Simulation summary

formula & symmetry & case & method & remark & result \\
\hline
monoclinic Sr₃Ag₁₁ & C2/m & Hf dopant on a Sr site (HfSr) (16-fold site), on 1 of 6 sublattice sites & r²SCAN & - & density of states within about 0.4 eV of the Fermi level 0.398 states/eV per atom \\
hexagonal Y₃NiPtAg₃ & P6̄2c & - & r²SCAN & - & volume 21.1 Å³ per atom \\
WMoSe3Te & Pmm2 & neutral Se interstitial, 24-atom cell & r²SCAN+rVV10 & doubtful: the cells may differ in a second way, such as a distortion that only some of them made, so their differences needn't come from the stated change & largest shift of a host atom 1.057 Å \\
(110) tetragonal FeCoNi₃ surface & I4mm & thickness t = 3.5 Å & DFT-LDA & - & density of states within about 0.2 eV of the Fermi level 1.647 states/eV per atom; spin polarisation near the Fermi level -76.22 %; largest spin moment on one atom 3.026 μB \\
K2TlCl3 & Immm & neutral K-on-Tl antisite, 30-atom cell & TPSSh & - & theoretical widest gap near the Fermi level 5.069 eV; theoretical gap between filled and empty levels 5.069 eV \\
IrRhCoAl3 & P4mm & Ag substituting for Ir, 1 in 4 & r²SCAN & - & density of states within about 0.4 eV of the Fermi level 0.255 states/eV per atom; spin polarisation near the Fermi level 34.18 %; net spin moment of the cell 2.851 μB; largest spin moment on one atom 0.902 μB \\
ZrTiPd & P4/nmm & (001) surface, 10.5 Å film & r²SCAN & - & mean distance to the nearest neighbour 2.786 Å; distance between the film's outermost nuclei 8.381 Å; shortest distance between two atoms 2.729 Å \\
(001) orthorhombic V₃Ru surface & Cmcm & thickness t = 8.4 Å & r²SCAN & - & work function 4.71 eV \\
tetragonal BaLa₄ & I4/mmm & neutral La vacancy (VLa) (next to 4 Ba and 8 La), supercell of 25 atoms, under lanthanum-rich conditions & r²SCAN & - & formation energy 1.32 eV \\
MnFeAl & P4/nmm & - & MACE-MPA-0 (machine-learned potential) & - & shear modulus (Hill average) 84.52 GPa; Young's modulus (Hill average) 205.5 GPa; elastic constant C11 177.4 GPa; elastic constant C12 72.49 GPa; elastic constant C13 97.79 GPa; elastic constant C33 203.4 GPa \\
monoclinic Sr₂ScSbO₆ & C2/m & - & DFT-LDA & - & theoretical widest gap near the Fermi level 3.699 eV; theoretical gap between filled and empty levels 3.699 eV \\
trigonal Mg₂Ag₃In & P3̄m1 & - & vdW-DF3-opt1 & doubtful: it includes the strain energy of another functional's geometry & formation energy -0.20 eV per atom \\
tetragonal CaMg₂Pd₉ & P4/mmm & neutral Ca-on-Pd antisite defect (CaPd) (site 2 of 4), 24-atom supercell, referenced to the pure elements & r²SCAN & - & formation energy -0.56 eV \\
tetragonal K₄Mg₄As₂BiSb & I4mm & - & GGA-PBEsol & - & bulk modulus 25 GPa \\
monoclinic Y₂I₂Cl & C2/m & Yb dopant on an Y site (YbY) (next to 1 Cl), on 1 of 12 sublattice sites & r²SCAN+D3(BJ) & - & lattice constant a 17.12 Å; lattice constant b 4.021 Å; lattice constant c 12.00 Å; mean distance from the doped site to its nearest neighbour 2.744 Å; change in volume per atom 0.195 % \\
(010) monoclinic PtPdTe₂Se₂ surface & P2₁/c & thickness t = 13.0 Å & DFT-LDA & - & theoretical band gap 0.00 eV \\
tetragonal CuPS₃ & P4₂/mnm & Se dopant on a S site (SeS) (2-fold site), on 1 of 24 sublattice sites & PET-MAD-S 1.6 (machine-learned potential) & - & substitution energy 0.27 eV \\
TlO4Br & Pnma & (001) surface, 3.8 Å film & GGA-PBEsol & - & ionization energy 7.47 eV \\
Ni₆Zn₂Ge & - & thin film exposing the (101̄0) face, thickness t ≈ 12 Å (ordered-cell indices), Pt substitution at the outermost Ni sites & HISS & - & work function 5.00 eV \\
Hf2Al & I4/mcm & (100) surface, 10.1 Å film & r²SCAN & - & surface energy 2.21 J/m² \\
monoclinic Ni₅Si₂ & P2/m & Pt dopant on a Ni site (PtNi) (11-fold site), on 1 of 20 sublattice sites & r²SCAN & - & lattice constant a 5.703 Å; lattice constant b 4.880 Å; lattice constant c 6.270 Å; mean distance from the doped site to its 11 nearest neighbours 2.594 Å; change in volume per atom 1.822 % \\
triclinic Re₃P₄ & P1̄ & neutral P vacancy (VP) (next to 5 Re), supercell of 35 atoms, under rhenium-rich conditions & r²SCAN+SOC & doubtful: it includes the strain energy of another functional's geometry & formation energy 2.21 eV \\
trigonal Hf₄CN₃ & P3̄m1 & - & HSE & - & density of states within about 0.2 eV of the Fermi level 0.191 states/eV per atom \\
orthorhombic CaW₂B₆ & Immm & neutral B vacancy (VB) (3-fold site), 27-site supercell & rMS-RPBEl & - & density of states within about 0.4 eV of the Fermi level 0.305 states/eV per atom \\